Calculated properties

PBEsol gives the titanium carbide Ti$_{4}$C$_{3}$ (C2/m, monoclinic) a density of 4.80 g/cm³, an energy above competing phases of 94 meV/atom and a states at Fermi level of 0.37 per eV per atom.

r2SCAN gives L21 Ni$_{2}$MnGe a density of 8.48 g/cm³, an energy above competing phases of 27 meV/atom, a cohesive energy of 4.38 eV/atom and a states at Fermi level of 0.52 per eV per atom.

r2SCAN+rVV10 predicts that Li$_{2}$B$_{2}$Se$_{5}$ (C2/c, monoclinic) has a density of 4.34 g/cm³, an energy above competing phases of -26 meV/atom and a cohesive energy of 3.88 eV/atom.

When PbS (Fm-3m) is measured, the density is 7.5 g/cm³ (cubic) and the cohesive energy is 574.2 kJ/mol, or 2.976 eV per atom (298.15 K, atomisation enthalpy at 298 K). r2SCAN gives galena (lead sulphide) (Fm$\bar{3}$m, cubic) a density of 7.45 g/cm³, an energy above competing phases of -366 meV/atom and a cohesive energy of 3.54 eV/atom.

r2SCAN+rVV10 gives LaSb$_{3}$O$_{9}$ (Cmcm, orthorhombic) a density of 6.31 g/cm³, an energy above competing phases of -57 meV/atom and a cohesive energy of 5.02 eV/atom.

r2SCAN predicts that TiVGeC (P$\bar{3}$m1, trigonal) has a density of 6.10 g/cm³, an energy above competing phases of 3 meV/atom, a cohesive energy of 5.93 eV/atom and a states at Fermi level of 0.36 per eV per atom.

r2SCANh predicts that the strontium copper tin oxide Sr$_{23}$CuSn$_{4}$O$_{32}$ (P2/m, monoclinic) has a density of 4.99 g/cm³ and an energy above competing phases of 68 meV/atom.

In the lab, As4S4 (P21/c) shows a density of 3.52 g/cm³ (pararealgar). r2SCAN+rVV10 predicts that realgar (arsenic monosulfide) has a density of 3.60 g/cm³, an energy above competing phases of 22 meV/atom and a cohesive energy of 3.21 eV/atom.